First-principles data

## amorphous form of InGaZnO4, O atom (bonded to 1 In and 2 Ga at 1.83 to 2.16 Å), defect-free, melt-quenched sample 5
HSE06 on r2SCAN geometries results
remark: such values missed their lab check; a learned potential made the glass
oxygen-17 quadrupolar coupling C_Q: 5.88 MHz

## amorphous indium gallium zinc oxide with an atomic ratio of In:Ga:Zn = 3:1:1, O atom (bonded to 2 In, 1 Ga and 1 Zn at 1.87 to 2.54 Å), defect-free, melt-quenched sample 3
r2SCAN with semicore states results
remark: such values missed their lab check; a learned potential made the glass
oxygen-17 quadrupolar coupling C_Q: -2.65 MHz

## amorphous indium gallium zinc oxide with an atomic ratio of In:Ga:Zn = 2:1:1, O atom (bonded to 2 In and 2 Zn at 1.92 to 2.17 Å), defect-free, melt-quenched sample 1
HSE06 on r2SCAN geometries results
remark: such values missed their lab check; a learned potential made the glass; the sign means little, as η is near 1
oxygen-17 quadrupolar coupling C_Q: -1.45 MHz

## amorphous indium gallium zinc oxide with an atomic ratio of In:Ga:Zn = 2:1:2, O atom (bonded to 2 In and 1 Zn; 3.48 Å from the defect) at an O vacancy (charge +2; the missing O was bonded to 2 In and 2 Zn; nearest metals In at 2.4 Å, Zn at 2.7 Å, In at 2.8 Å, Zn at 3.2 Å and In at 3.6 Å)
HSE06 on r2SCAN geometries results
remark: such values missed their lab check; a learned potential made the glass; includes a lasting rearrangement of the glass
oxygen-17 quadrupolar coupling C_Q: -4.50 MHz

## amorphous indium gallium zinc oxide with an atomic ratio of In:Ga:Zn = 4:2:3, O atom (bonded to 1 In and 2 Ga; 3.72 Å from the defect) at interstitial H (charge -1; as H on metal; nearest metals In at 1.9 Å, In at 2.1 Å, In at 3.0 Å, Zn at 3.3 Å and Ga at 3.6 Å)
LAK on r2SCAN geometries results
remark: such values missed their lab check; a learned potential made the glass; usually not the lowest form at this charge
oxygen-17 quadrupolar coupling C_Q: 4.70 MHz

## amorphous indium gallium zinc oxide with an atomic ratio of In:Ga:Zn = 10:1:1, O atom (bonded to 2 In and 1 Zn; 3.13 Å from the defect) at an O vacancy (charge +2; the missing O was bonded to 3 In; nearest metals In at 2.1 Å, In at 2.3 Å, In at 2.5 Å, In at 2.9 Å and In at 3.4 Å)
r2SCAN results
remark: such values missed their lab check; a learned potential made the glass
oxygen-17 quadrupolar coupling C_Q: 5.56 MHz
η (EFG): 0.28

## amorphous In2O3, O atom (bonded to 4 In; 3.21 Å from the defect) at interstitial H (charge -1; as a hydroxyl; nearest metals In at 2.4 Å, In at 2.5 Å, In at 2.6 Å, In at 2.8 Å and In at 3.1 Å)
r2SCAN results
remark: such values missed their lab check; a learned potential made the glass; the structure isn't a minimum in HSE06; metals trap two of the electrons, and in HSE06 such forms are almost never as stable as charge +1; includes a lasting rearrangement of the glass
oxygen-17 quadrupolar coupling C_Q: -1.53 MHz
η (EFG): 0.55

## a-InZnO (In:Zn = 1:1), O atom (bonded to 2 In and 1 Zn; 3.03 Å from the defect) at interstitial H (charge -1; as H on metal; nearest metals In at 1.8 Å, Zn at 2.3 Å, Zn at 2.6 Å, Zn at 2.7 Å and In at 3.2 Å)
LAK on r2SCAN geometries results
remark: such values missed their lab check; a learned potential made the glass; usually not the lowest form at this charge
oxygen-17 quadrupolar coupling C_Q: 4.23 MHz

## amorphous In-Ga-Zn oxide (In:Ga:Zn = 1:3:2), O atom (bonded to 3 Ga at 1.86 to 1.93 Å), defect-free, quenched sample 4
LAK on r2SCAN geometries results
remark: such values missed their lab check; a learned potential made the glass
oxygen-17 quadrupolar coupling C_Q: 5.50 MHz